[HSE06@PBE] (11-20) ordered Sn0.25Si0.75 surface [R3m], slab thickness 6.0 Å, H-passivated: theoretical VBM–CBM gap = 2.08 eV
[optB88-vdW] 1T-HfSe2 [P-3m1], sheet, 1 layer: average electron effective mass = 0.32 m_e
[WC] CuAu-ordered InGaP2 [P-4m2]: hole eff. mass (directional harmonic avg.) = 0.155 m_e
[DFT-LDA] NbTiBa2O6 [P4/mmm]: N(E) within ~0.4 eV of E_F = 0.211 states/eV per atom
[r2SCAN meta-GGA] orthorhombic potassium niobate, neutral hydrogen interstitial defect (H_i), 30-atom host supercell, chemical potentials taken from the elemental phases (remark: doubtful): E_f = 0.69 eV
[SevenNet-0 (machine-learned potential)] Zn2MgLiCaBa [Pm]: Voigt–Reuss–Hill shear modulus = 6.90 GPa, Hill-averaged Young's modulus = 18.86 GPa, highest zone-center phonon frequency of the computed cell = 264.7 cm-1, formation energy referenced to the Amm2 phases of BaCaMg2Zn2 and BaCaLi2Zn2 = -5.536 meV atom⁻¹
[vdW-DF-cx] CuAl2O4 (copper aluminate) [Fd-3m] (remark: doubtful): N(E) within ~0.4 eV of E_F = 0.463 states/eV per atom, near-E_F spin polarization = -67.19 %
[DFT (PBE)] ordered Ta0.5Nb2.5CN2 [Cm]: average distance between Ta and its 3 nearest neighbours = 2.180 Å, average distance between Nb and its 3 nearest neighbours = 2.139 Å
[HSE06@PBE] (010) Pb6S5Se surface [C2/m], film thickness 12.6 Å: theoretical lowest direct bandgap = 1.446 eV
[r2SCAN meta-GGA] (11-20) Al4AgCo surface [R-3m], film thickness 8.3 Å: N(E) within ~0.2 eV of E_F = 0.491 states/eV per atom
[r2SCAN+rVV10] Sn3TaSe8 [C2/m], 2D sheet, 2-layer stack: work function = 5.61 eV
[rSCAN] PtPBr [P3m1], 2D sheet, 1 monolayer (remark: doubtful): CBM depth below vacuum = 4.28 eV